Computed values

At the HISS level, a V_O–2H complex near the Al<sub>2</sub>O<sub>3</sub>/GaN(0001) interface (1.1 Å into the amorphous Al2O3 from interface 1, the Ga face, (0001), of GaN against Al2O3) (remark: one site in one model; includes a wider rearrangement of the stack; a lower structure may be missing; not checked against measurements) shows a binding energy of 2 H relative to free atoms (positive = bound), in charge state +2 before and after of 4.96 eV and a dissociation energy into 2 free H atoms, Fermi level at midgap of GaN of 4.96 eV.
According to PBEsol on r2SCAN geometries, a single Co interstitial in amorphous SiOₓ, x = 1.5 (mean over cells' lowest sites) (remark: not checked against measurements; the glass is a bond-switching model) has a (0/−1) level relative to the valence band maximum of 1.29 eV.
At the harmonic transition-state theory on RPBE//rev-vdW-DF2 level, *AlCl3 + *NiCl2 → *AlCl4 + *NiCl on Al-terminated NiAl(100) (remark: close to its periodic image, so may depend on the cell's size) shows a log10 of the forward rate coefficient in s⁻¹ per surface site at 200 °C, for unit coverages of the reactants of 2.8, a log10 of the forward rate coefficient in s⁻¹ per surface site at 300 °C, for unit coverages of the reactants of 4.5, a log10 of the forward rate coefficient in s⁻¹ per surface site at 400 °C, for unit coverages of the reactants of 5.7 and a log10 of the backward rate constant in site⁻¹ s⁻¹ at 300 °C and unit coverages of 7.4.
At the LAK on r2SCAN geometries level, an O atom (neighbours Ga at 1.92 Å (which has 3 O), In at 2.22 Å (6 O), In at 2.24 Å (5 O), In at 2.24 Å (5 O); 2.85 Å from the defect) at an O vacancy holding one H (charge 0; as H on metal; the missing O was bonded to 3 Ga; nearest metals Ga at 1.7 Å, Ga at 1.9 Å, Ga at 2.2 Å, Ga at 3.0 Å and Zn at 3.4 Å) in amorphous InGaZnO4 (cooled at 3 K/ps) (remark: not checked against measurements; a learned potential made the glass; this form is never the stable one in HSE06) shows an A<sub>iso</sub>(¹⁷O) of -37.5 MHz, a ¹⁷O hyperfine principal value (smallest in magnitude) of -28.6 MHz, a ¹⁷O hyperfine coupling A<sub>yy</sub> (intermediate-magnitude principal value) of -28.8 MHz and a ¹⁷O hyperfine principal value (largest in magnitude) of -55.2 MHz.